First-principles data

crystal	space group	method	remark	result
PuMnGe	P63/mmc	r2SCAN	-	highest magnetic moment on any atom 4.96 Bohr magnetons; magnetisation μ_0M 0.27 T; abs(P(E_F)) 65 %; FM stabilisation energy against the most favourable competing order -386 meV per magnetic atom
gadolinium bismuth bromide (GdBiBr6)	C2	r²SCAN+rVV10	the magnetic order is undecided	highest magnetic moment on any atom 6.97 Bohr magnetons; magnetisation μ_0M 0.29 T; FM stabilisation energy against the most favourable competing order 0.0 meV per magnetic atom
Sc3VO6	R-3	r2SCAN	the magnetic order is undecided	highest magnetic moment on any atom 1.51 Bohr magnetons; magnetisation μ_0M 0.20 T; FM stabilisation energy against the most favourable competing order 0.0 meV per magnetic atom
titanium molybdenum sulfide (Ti15MoS32)	R-3m	r2SCAN	-	highest magnetic moment on any atom 1.05 Bohr magnetons; magnetisation μ_0M 0.00 T; FM stabilisation energy against the most favourable competing order -7 meV per magnetic atom
Co3Te8	R-3	r2SCAN	the magnetic order is undecided	highest magnetic moment on any atom 0.57 Bohr magnetons; magnetisation μ_0M 0.04 T; abs(P(E_F)) 88 %; FM stabilisation energy against the most favourable competing order 3 meV per magnetic atom
lithium lead nickel oxide (LiPb2NiO6)	P1	r2SCAN	the magnetic order is undecided	highest magnetic moment on any atom 0.83 Bohr magnetons; magnetisation μ_0M 0.10 T; abs(P(E_F)) 68 %; FM stabilisation energy against the most favourable competing order 0.0 meV per magnetic atom
iron titanium oxide (Fe7Ti3O15)	Cc	r2SCAN	-	highest magnetic moment on any atom 3.71 Bohr magnetons; magnetisation μ_0M 0.00 T; FM stabilisation energy against the most favourable competing order -119 meV per magnetic atom
bismuth iridium oxide (Bi5Ir2O12)	C2/m	r2SCAN	-	highest magnetic moment on any atom 0.25 Bohr magnetons; magnetisation μ_0M 0.00 T; abs(P(E_F)) 0.00 %; FM stabilisation energy against the most favourable competing order -6 meV per magnetic atom